the reaction Ru(tmm)(CO)3(g) + 4 NH3(g) → Ru(s) + 4 HCN(g) + 3 CO(g) + 7 H2(g), tmm: trimethylenemethane by r2SCAN+rVV10//rev-vdW-DF2 (remark: this method missed its lab check, putting depositions too far uphill) -> electronic contribution to the reaction energy 12.01 eV, Δ_rG at 200 °C, p_i = 1 bar for every gas 4.43 eV, Δ_rG at 300 °C, p_i = 1 bar for every gas 3.21 eV, Δ_rG at 400 °C, p_i = 1 bar for every gas 1.98 eV